{"compound": "BST50 (BaSrTi₂O₆)", "space_group": "I4mm", "method": "SevenNet-0 (machine-learned potential)", "average volume per atom [Å³ per atom]": 13.0}
{"compound": "Mo3Co2Si3", "space_group": "Cmcm", "method": "SevenNet-l3i5 (machine-learned potential)", "enthalpy of formation [eV per atom]": -0.46}
{"compound": "CdZnO2", "space_group": "P3m1", "system": "(11-20) surface, 10.1 Å film", "method": "LDA", "CBM depth below vacuum [eV]": 5.17}
{"compound": "IrRuO₄", "space_group": "Cmmm", "system": "Cl_O (next to 2 Ir and 1 Ru), under -1.5% of biaxial strain in the (100) plane ({110} on the underlying tetragonal axes), 1 in 16", "method": "LAK", "electronic density of states near the Fermi level (within about 0.4 eV) [states/eV per atom]": 0.486}